Simulation summary

LAK on r²SCAN geometries predicts that an O atom (bonded to 2 In and 1 Ga; to 3 In and 1 Ga without the defect; 2.89 Å from the defect) at an O vacancy holding one H (charge -1; as H on metal; the missing O was bonded to 1 In, 2 Ga and 1 Zn; nearest metals Ga at 2.0 Å, Zn at 2.0 Å, Ga at 2.2 Å, In at 2.4 Å and Zn at 3.3 Å) in InGaZnO4 with an amorphous structure (remark: such values missed their lab check; a learned potential made the glass; it may ionize in a larger cell; metals trap two of the electrons, and in HSE06 such forms are almost never as stable as charge +1) has a ¹⁷O NMR quadrupolar coupling parameter C_Q of -4.73 MHz.